{"compound": "Ga₃AlAs₃Sb", "space_group": "Pm", "system": "neutral Sb antisite on the Ga site (next to 4 As), 32-atom simulation cell", "method": "HSE03", "calculated occupied-unoccupied gap [eV]": 0.129}
{"compound": "Pb₂SeTe", "space_group": "R3̄m", "system": "neutral Se monovacancy, 32-atom simulation cell", "method": "DFT (PBE)", "calculated occupied-unoccupied gap [eV]": 0.060}